DFT results

crystal  system  method  remark  nearest N neighbor distance of the Co solute [Å]  Bader partial charge of the Co impurity atom [e]  Hirshfeld spin moment of the Co solute [μB]  Voronoi volume of the Co solute [Å^3]
Co replacing Al at the coincident-site interface formed by Al-terminated θ-CuAl2(001) and TiN(001)  solute at its lowest-energy site, one per 0.72 nm², with TiN strained 0.3% and 0.3% to fit a 1:4 surface-cell match at 0° rotation  DFT (r2SCAN)  an idealized interface, with no sites tried inside the TiN  1.85  -1.08  0.00  12.4